DFT results

At the r2SCAN+U level, the (110) surface of sodium copper chromium fluoride Na2CuCrF7 [Pnma, #62] (outermost layer a half layer of F, subsurface F, F, 2 F, 2 F, Na4Cu2Cr2, 2 F, 2 F, F, F, 2 F and F) shows a γ_surf of 0.6 J m⁻².
According to DD-RSH-CAM, Mg on Cu's site in AgCu2NbSe4 [P-42m] has a trap level E_t − E_v (1+/0) of 1.60 eV and a trap depth E_c − E_t (1+/0) of 0.87 eV.
According to r2SCAN+rVV10 with HSE06 band edges, an oxygen-on-fluorine substitution (O_{F}) in tin tetrafluoride (SnF4) [I4/mmm, #139] (4c (0, 0.5, 0)) (remark: further charges may be stable) has a ZPL energy for hole capture by the -1 charge state of 3.41 eV, an E_rel (h⁺ capture at q = -1) of 1.64 eV, a mean phonon energy ħω for hole capture at q = -1 of 39 meV, a S (Huang–Rhys, lower bound) for h⁺ capture at q = -1 of 41.5, a classical barrier ΔE_b for non-radiative hole capture in the -1 charge state of 0.48 eV and a peak photon energy emitted if hole capture by the -1 charge state is radiative of 1.77 eV.
At the r2SCAN with HSE06 band edges level, interstitial nitrogen (N_{i}) in CuAu-ordered Ga0.5Al0.5N [P-4m2, #115] (growth conditions giving the lowest defect formation energy) shows a defect formation energy with E_F halfway between the VBM and CBM of 5.77 eV.
According to r2SCAN+rVV10, a high-pressure monoclinic niobium trisulfide(100) slab (outermost layer S, subsurface S, Nb, 2 S and S and, on the other side, outermost layer S, subsurface S, Nb, S, S, S, S and Nb) has an average surface energy of 0.46 J m⁻² and an average isotropic surface stress (positive = tensile) of 0.3 N/m.
At the r2SCAN level, an Ag2HgSiS4(101) slab [I-42m, #121] (outermost layer a half layer of Hg, subsurface S, from the bulk band edges) shows a conduction band minimum below the vacuum level of 4.7 eV.
According to r2SCAN, the (10-10) surface of yttrium silver silicide YAgSi [P-62m, #189] (outermost layer a half layer of Ag, subsurface YAgSi) has a work function Φ of 3.7 eV.
According to r2SCAN+rVV10 with HSE06 band edges, N on O's site in SbPO4 [P21/m] (site 2e at 0.83 0.25 0.33) has an unpaired electron number in the q = +1 state of 0.00, an unpaired electron number in the q = 0 state of 1 and an unpaired electron number in the q = -1 state of 0.00.